DFT results

VCrRbCl6 in No. 162
functional: HSE06
remark: doubtful: it includes the strain energy of another functional's geometry
energy relative to the P312 ordering: -7.711 meV/atom

wurtzite magnesium sulphide in No. 186, started as wurtzite
functional: PET-OMAD-S (machine-learned potential)
formation energy from the elements: -1.4 eV atom⁻¹
lab value: MgS (rock-salt, Fm-3m): formation enthalpy = -351 kJ/mol, or -1.82 eV/atom (298 K)

MoZr4N4 in No. 87
functional: r²SCAN
electronic DOS in a window of about ±0.2 eV centered on the Fermi energy: 0.209 states/eV per atom

PtFeBa2O6 in No. 225, +0.8% biaxial strain in the (110) plane
functional: PBEsol+SOC
electronic DOS in a window of about ±0.2 eV centered on the Fermi energy: 0.505 states/eV per atom
maximum site-projected spin moment: 3.651 μB
largest single-atom μ_orb (magnitude): 0.122 μB

SnCaBr4 in No. 12
functional: HSE06
remark: doubtful: it includes the strain energy of another functional's geometry
formation energy from the elements: -1.6 eV atom⁻¹

Ti2TaIr in Ama2
functional: MGGAC
electronic DOS in a window of about ±0.2 eV centered on the Fermi energy: 0.918 states/eV per atom

FeMoTi6 in No. 139
functional: PBEsol
V/N: 15 Å³/atom

C7H6N4S in No. 2, at 0.5 GPa
functional: PET-OMat-S+D3(BJ) (machine-learned potential)
remark: without LO-TO splitting
top zone-centre optical mode: 3081 cm-1

Ag7Ge in No. 225, +1% biaxial strain in the (001) plane
functional: SOGGA
V/N: 16 Å³/atom

AlInV4C2 in No. 187
functional: r²SCAN
V/N: 13 Å³/atom

FePTe4 in No. 12
functional: r2SCAN+rVV10
formation energy from the elements: 0.1 eV atom⁻¹

KCsSF6 in No. 149, on the lattice of CsKSeF6
functional: DD-RSH-CAM
theoretical E_g: 8.4 eV

CuFe2Zr2 in No. 15
functional: r²SCAN
formation energy from the elements: 0.1 eV atom⁻¹

Ag2MgGeSe4 in No. 5
functional: sX-LDA
optical absorption threshold at 10 per micron: 2.344 eV
power reflection coefficient at 589 nm: 25.13 %
real part of the complex refractive index at 589 nm: 2.985
extinction coefficient at 589 nm: 0.264
real part of the complex refractive index at 193 nm: 2.457
extinction coefficient at 193 nm: 1.408

TiLiNaTeO6 in No. 146
functional: HSE06
formation energy from the elements: -2.1 eV atom⁻¹

ordered Cs0.5Rb1.5S in No. 115
functional: PBEsol
remark: without LO-TO splitting
top zone-centre optical mode: 178 cm-1